Simulation summary

Compound, Symmetry, System, Theory, Remark, Energy of substitution [eV]
ordered ZrI0.5Br2.5, "Amm2, No. 38", "Te_{I}, 1 in 4", PET-OMAD-S+D3(BJ) (machine-learned potential), -, 0.99
ordered Ta2Ga0.5Al0.5C, "P-6m2, No. 187", "B_{C}, 1 in 8", DFT-PBEsol, -, 0.20
intermetallic HfAuAg, "P4/nmm, No. 129", "Ga_{Au}, 1 in 8", PET-OMat-S (machine-learned potential), -, 0.58
2H-tin(IV) sulfide, -, "Pt_{Sn}, 1 in 9", BEEF-vdW, doubtful: it includes the strain energy of another functional's geometry, -0.06
NaNiSO4F, "C2/c, No. 15", "Li_{Na}, 1 in 4", DFT-r2SCAN, not the ground state, 0.05
Zr4NbNi5Sn5, R3m, "Cd substituting for Sn (site 5 of 5), 1 in 15", PET-MAD-S 1.6 (machine-learned potential), -, 1.69
Sr2Ir3AuGa4, C222, "Pb substituting for Ga (site 1 of 3), 1 in 12", r²SCAN+rVV10+SOC, -, 1.40
intermetallic RhPt2CuAl8, "P422, No. 89", "Ni_{Pt} (next to 8 Al and 2 Cu), 1 in 4", DFT-r2SCAN, -, 1.07
LaRh2B2N, "I4/mmm, No. 139", "Cl_{N}, 1 in 5", DFT-r2SCAN, -, 1.79
HgIn4P4S, "R3m, No. 160", "Ge_{In} (site 2 of 4), 1 in 16", DFT-HSE06, -, 1.44
UCo2Ge2, Cmmm, "Sn substituting for Ge (site 1 of 2), 1 in 12", DFT-PBEsol, -, 1.26
CaYAgCu, F-43m, "Pb substituting for Ag, 1 in 8", SG4, doubtful, -0.73
ordered Cd0.25Hg0.75Te, "Pmn2_1, No. 31", "Bi_{Te} (site 2 of 3), 1 in 16", DFT-r2SCAN, -, 1.47
cubic antiperovskite Ca3GeO, "Pm-3m, No. 221", "H_{O}, 1 in 7", MACE-MPA-0 (machine-learned potential), -, 5.93
indium sulphide (In2S3), "R-3c, No. 167", "Cr_{In}, 1 in 12", DFT-PBEsol, -, 0.01
B2 cobalt monosilicide, -, "Cu_{Co}, 1 in 16", DFT-r2SCAN, -, 1.94
YRS (YbRh2Si2), "I4/mmm, No. 139", "Pd_{Rh}, 1 in 10", DFT-PBEsol, -, 0.56
hafnium nickel silicide Hf2Ni2Si3, "P2_1/m, No. 11", "As_{Si} (3-fold site), 1 in 12", rVV10, doubtful: it includes the strain energy of another functional's geometry, 1.00
NiIn2GeO6, R3, "Fe substituting for Ge, 1 in 4", DFT-HSE06, doubtful: it includes the strain energy of another functional's geometry, 2.02
LaAg2Al2, Cmme, "Li substituting for Ag (4-fold site), 1 in 12", DFT-PBEsol, -, 0.51
lithium copper arsenide Li2CuAs, "P-3m1, No. 164", "Zn_{Li}, 1 in 36", PET-OMAD-S (machine-learned potential), -, 1.18
BaSrPd2P2, P-3m1, "As substituting for P, 1 in 8", DFT-r2SCAN, -, 0.06
lead tin sulfide Pb3SnS4, "P2_1/m, No. 11", "Sb_{Pb} (site 2 of 3), 1 in 12", r²SCAN+rVV10, -, 1.58
strontium orthostannate (Sr2SnO4), "P4_2/ncm, No. 138", "Ta_{Sn}, 1 in 4", DFT-HSE06, doubtful: it includes the strain energy of another functional's geometry, -2.48